- monoclinic O2Zr (space group P21/c), oxygen–titanium defect pair (O_{i}–Ti_{Zr}), charge -1, spin 1/2, about C1 symmetry, nucleus: Zr with 8 O at 2.07 to 2.36 Å, 2.2 Å from the atom with the most spin: DD-PBE0 on HSE06 geometries (remark: this charge is never the stable one; the isotropic part is numerically unsure by about 3 MHz; the isotropic part lacks core polarization) isotropic ⁹¹Zr HFCC 11.2 MHz